Simulation summary

| Formula | Case | Method | Remark | Arrhenius activation energy for reaction from the adsorbed state (250 °C) [eV] | log10(k/s⁻¹) from the adsorbed state at 250 °C | log10 of the backward rate constant (s⁻¹) at 250 °C | log10 of the reactive uptake coefficient at 250 °C |
|---|---|---|---|---|---|---|---|
| Si(100)-(2×1), with one H on each dimer atom | reaction Si-H* + MoO2(acac)2 → Si-(MoO2(acac)2·H)* (MoO2(acac)2 = bis(acetylacetonato)dioxomolybdenum), 2.36 nm² cell, gas at 10 Pa | transition-state theory on HSE06-D3(BJ)//r2SCAN+rVV10 | r2SCAN+rVV10 missed its lab check on sticking probabilities; a spin crossing wasn't calculated; the path was followed in a higher electronic state | 1.09 | 1.3 | -8.3 | -7.6 |